{"compound": "BNa2O3Rb", "space_group": "#59", "method": "DFT-PBE", "heat of formation [eV per atom]": -2.0}